Simulation summary

CuHgTeBr in Pmma was studied in DFT (r2SCAN), where its E_f equals -0.29 eV atom⁻¹.

Within hybrid DFT (HSE06), Bi2Fe4O9 in Pbam is found to have a magnetization M of 0.00 Bohr magnetons per atom.

CuS₄O₁₃ in P1̄ was studied in r2SCAN+U+rVV10, where its shear modulus μ equals 12 GPa and its Young's modulus equals 30 GPa.

copper germanate (CuGeO₃) in P1̄ was studied in r2SCAN+U+rVV10, where its largest local moment equals 0.70 Bohr magnetons, its magnetisation μ0M equals 0.00 T and its energy gain of the FM state over the most stable alternative spin configuration equals -4 meV per magnetic atom.

BaIrSb₂ in Cmcm was studied in r2SCAN+rVV10, where its E_f equals -0.79 eV atom⁻¹.

In experiments on LiGaSe2 (Pna21), the band gap is 3.57 eV. LGSe (LiGaSe₂) in P2/m was studied in hybrid DFT (HSE06), where its calculated band gap equals 2.26 eV.

Within r2SCAN+rVV10, CaTi₃Sb₄ in Fmmm is found to have an E_f of -0.74 eV atom⁻¹.

Within r2SCAN+rVV10, tantalum carbosulfide (Ta₂CS₂) in P321 is found to have a magnetization M of 0.00 Bohr magnetons per atom.

Within hybrid DFT (HSE06), Ag₂BeGeO₄ in I4̄ is found to have an E_f of -1.37 eV atom⁻¹.

Ga2Nb11O18 in P-1 was studied in DFT (r2SCAN), where its K0 equals 141 GPa.

Na₇Mg₈CdOF₂₃ in Pm was studied in r2SCAN+rVV10, where its magnetization M equals 0.00 Bohr magnetons per atom.

SrGdAlO₄ in Cmcm was studied in DFT (r2SCAN), where its E_f equals -3.40 eV atom⁻¹.